Calculated properties

According to r2SCAN+rVV10, InKS2 [P212121] has a K0 of 29 GPa.
At the r²SCAN level, CaLaMgTaO6 [Pc] shows a K0 of 154 GPa.
At the GGA-PBEsol level, Ta6CN2 [P312] shows a K0 of 299 GPa.
According to r²SCAN, CrAg3F6 [P21/c] has a K0 of 62 GPa.
According to r²SCAN, Mn2ThB2C [I4/mmm] has a K0 of 137 GPa.
At the r²SCAN level, VAl2O4 [P4122] shows a K0 of 219 GPa.
According to r²SCAN, AlGaFeSe4 [I-4] has a K0 of 41 GPa.
According to r2SCAN+rVV10, VSbS3 [R-3] has a K0 of 37 GPa.
At the r²SCAN level, Na5Ca7Co4N12 [Pm] shows a K0 of 74 GPa.
At the r²SCAN level, CoRuSiP [Pmn21] shows a K0 of 222 GPa.
According to r2SCAN+rVV10, calcium peroxide [Pa-3] has a K0 of 104 GPa.
At the r2SCAN+U level, BaNdFeO4 [Pnma] shows a K0 of 128 GPa.
According to r²SCAN, Sn2Co2ScLi [P-3m1] has a K0 of 50 GPa.
At the r2SCAN+rVV10 level, InYO2 [R-3m] shows a K0 of 95 GPa.
According to r2SCAN+rVV10, Be3MgTe4 [P63mc] has a K0 of 53 GPa.
At the r²SCAN level, Ag4Hg4V3O12(AsO4) [Cmc21] shows a K0 of 46 GPa.
At the r²SCAN level, WTa2C3 [P-6m2] shows a K0 of 353 GPa.
At the r²SCAN level, NiCoSi [Pnma] shows a K0 of 210 GPa.
At the r²SCAN level, WTaSi4 [P6422] shows a K0 of 215 GPa.
At the r²SCAN level, ordered Ta4Se0.5S0.5 [P21/m] shows a K0 of 120 GPa.
According to r²SCAN, Hg2Ta3Sc2C4 [P-3m1] has a K0 of 158 GPa.
According to r²SCAN, V5O4 [C2/m] has a K0 of 172 GPa.
According to r²SCAN, CaLa8Pd6 [R-3] has a K0 of 51 GPa.
According to r2SCAN+rVV10, Sn3PbO8 [P-3m1] has a K0 of 70 GPa.
According to r²SCAN, Pd2FeSc6 [P-62m] has a K0 of 81 GPa.
At the r²SCAN level, Ni2SmAs2 [I4/mmm] shows a K0 of 123 GPa.
According to r²SCAN, LaIr2Ga3 [Cmcm] has a K0 of 135 GPa.
According to r2SCAN+rVV10, AsON [Pmn21] has a K0 of 92 GPa.
As measured, MnO2 (phase not stated) has a bulk modulus of 340 GPa (polycrystal, adiabatic, Birch-Murnaghan fit, initial density 4.31 g/cm3, shock-wave Hugoniot). According to r2SCAN+rVV10, R-manganese dioxide has a K0 of 157 GPa.
At the r²SCAN level, BiAgNb6 [Pm-3] shows a K0 of 167 GPa.
According to r2SCAN+rVV10, Rh3PdIn4 [I4/mmm] has a K0 of 170 GPa.
According to r2SCAN+rVV10, OsIrSbTeSeS [Pc] has a K0 of 157 GPa.